Simulation summary

## hydroxylated α-cristobalite SiO2(101) (4.9 OH/nm², single silanols), etch step (*O)3Si(CH3) + OH(g) → (*O)3Si(CH2•) + H2O(g) (OH• taking H), computational cell spanning 1.63 nm² in the surface plane
r2SCAN+rVV10 results
highest occupied level of the slab (after the step, with any gaseous product gone, relative to vacuum): -6.41 eV
lowest unoccupied level of the slab (after the step, with any gaseous product gone, relative to vacuum): -3.18 eV
change in the cell's outward dipole (after the step, with any gaseous product gone, from the surface before the step): 0.00 e Å